Q: What does PBEsol ΔSCF on r2SCAN+rVV10 geometries give for a surface Zn atom (bonded to 3 O, and to Cl of the adsorbate; 1.7 Å below the adsorbate-free surface's top heavy atom) beside intact adsorbed InCl3 on InGaZnO4 (amorphous, bare surface) (coverage = 0.86/nm2) (remark: its lab check passed, but had no case like this; one small patch, and a learned potential made the glass; its calibration, in a metal, may not carry over)?
A: The Zn 2p3/2 core-level binding energy (CLBE, from the surface's pre-adsorption vacuum level, aligned to one measured peak) is 1027.48 eV.

Q: What does HSE06 ΔSCF on r2SCAN+rVV10 geometries give for a surface Zn atom (bonded to 4 O; 1.3 Å below the adsorbate-free surface's top heavy atom; one of 2 alike) beside intact adsorbed EtOH on ZnO(0001) (wurtzite, hydroxylated, 5.6 bridging OH/nm²) (coverage = 0.92/nm2) (remark: the slab has an unscreened polarization field; the slab's own field lowers the top's lines by roughly 0.2 eV against the substrate's; its calibration, in a metal, may not carry over; at best metastable, as a reacted form is lower; a bond of the surface opens)?
A: The Zn 2p3/2 core-level binding energy (CLBE, from the surface's pre-adsorption vacuum level, aligned to one measured peak) is 1024.61 eV.